First-principles data

r2SCAN meta-GGA run on C at the asymmetric 52.2° grain boundary (3 -4 0)/(2 -11 10) (Σ75) in fcc Rh, lowest arrangement found, 3.69 solute atoms per nm² finished: closest C-Rh approach = 1.95 Å, average Bader charge of the C solute atoms = -0.53 e, average Voronoi volume per C solute atom = 9.8 Å³